Simulation summary

Calculations on uranium oxytribromide (UOBr3) (space group C2/m) with r²SCAN+rVV10 yield a size of the spin moment per uranium atom with spin-orbit interaction included of 0.85 μB.

With r²SCAN, we obtain for half-Heusler MgNiSb (space group F-43m) an average volume per atom of 18 Å3/atom.

With r²SCAN, we obtain for Pr2Ni2Cd (space group P4/mbm) a nickel electric field gradient (Vzz) of 4.42 ×10²¹ V/m², an EFG asymmetry (Ni) of 0.06, a Ni quadrupolar coupling constant CQ (absolute value) of 17.3 MHz, a frequency of the uppermost Ni NQR line of 8.66 MHz, a cadmium electric field gradient (Vzz) of 5.12 ×10²¹ V/m² and an EFG asymmetry (Cd) of 0.00.

With r²SCAN+U, we obtain for Cs6Cr2O7 (space group P21/c) a maximum spin moment within an atomic sphere of 1.47 μB and a min E(other magnetic orders) − min E(altermagnetic orders) of -38 meV per magnetic atom.